Calculated properties

amorphous InGaZnO4 of low density (5.24 g/cm³), Ga atom (bonded to 4 O at 1.81 to 1.88 Å), defect-free, quenched sample 8 by LAK on r2SCAN geometries (remark: such values missed their lab check; a learned potential made the glass) => ⁷¹Ga quadrupole coupling C_Q (eQV_zz/h) 16.0 MHz
amorphous InGaZnO_x (In/Ga/Zn molar ratio 5/1/3), Ga atom (with a share of the trapped electrons; neighbours O at 1.93, 1.95, 2.05 and 2.12 Å; nearest metal Zn at 2.66 Å; 1.61 Å from the defect) at an O vacancy (charge 0; the missing O was bonded to 1 Ga and 2 Zn; nearest metals Ga at 1.6 Å, Zn at 1.7 Å, Zn at 1.7 Å, Zn at 3.0 Å and Zn at 3.2 Å) by HSE06 on r2SCAN geometries (remark: such values missed their lab check; a learned potential made the glass) => ⁷¹Ga quadrupole coupling C_Q (eQV_zz/h) -13.3 MHz, asymmetry parameter of the nuclear quadrupole interaction 0.28
amorphous ternary oxide containing indium and gallium in a mole ratio of 1 to 1, Ga atom (bonded to 5 O; 3.71 Å from the defect) at an O vacancy holding two H (charge 0; as two H on metals; the missing O was bonded to 1 In and 2 Ga; nearest metals Ga at 1.9 Å, Ga at 2.0 Å, In at 2.2 Å, In at 3.2 Å and Ga at 3.2 Å) by LAK on r2SCAN geometries (remark: such values missed their lab check; a learned potential made the glass) => ⁷¹Ga quadrupole coupling C_Q (eQV_zz/h) 16.5 MHz
amorphous In-Ga-Zn oxide (In:Ga:Zn = 2:1:1), Ga atom (bonded to 4 O at 1.83 to 1.89 Å) (the 2nd highest in coupling of 3 such), defect-free, quenched sample 6 by r2SCAN with semicore states (remark: such values missed their lab check; a learned potential made the glass) => ⁷¹Ga quadrupole coupling C_Q (eQV_zz/h) 16.4 MHz